{"formula": "clean (110)-oriented RuAl surface", "case": "Cl atom (bonded to 2 Al and 2 Ru of the surface) of reacted PCl3 (split into P (on Al and Ru) and 3 × Cl (on Al and Ru)), coverage 1.00 × 10¹⁴ cm⁻²", "xc": "r2SCAN+rVV10", "remark": "other products may be lower", "smallest r(Cl–Al) to a substrate atom [Å]": 2.42, "max. Cl-Al bond length (adsorbate-substrate) [Å]": 2.50, "smallest r(Cl–Ru) to a substrate atom [Å]": 2.63, "max. Cl-Ru bond length (adsorbate-substrate) [Å]": 2.77, "z coordinate relative to the highest non-hydrogen atom of the slab without adsorbate [Å]": 1.8}
{"formula": "clean (110)-oriented NiAl surface", "case": "Cl atom (bonded to 2 Al and Ni of the surface) of reacted SOCl2 (split into OS (on Al and Ni) and 2 × Cl (on Al and Ni)), coverage 1.08 × 10¹⁴ cm⁻²", "xc": "r2SCAN+rVV10", "remark": "other products may be lower", "smallest r(Cl–Al) to a substrate atom [Å]": 2.35, "max. Cl-Al bond length (adsorbate-substrate) [Å]": 2.59, "length of the Cl-Ni bond to the substrate [Å]": 2.40, "z coordinate relative to the highest non-hydrogen atom of the slab without adsorbate [Å]": 1.8}